Simulation summary

compound	system	method	minimum Mo–Mo bond length [Å]	Mo-Mo bond length (max) [Å]	d_min(Mo_surf–C_ads) [Å]	largest Mo(surface)–C(adsorbate) bond distance [Å]
bare Mo(110)	surface Mo atom (bonded to 10 Mo, and to 2 C of the adsorbate; 0.1 Å above the adsorbate-free surface's top heavy atom; one of 2 alike) beside intact adsorbed hexafluoroacetylacetone (enol), coverage 0.89 per nm²	r2SCAN+rVV10	2.63	3.20	2.16	2.43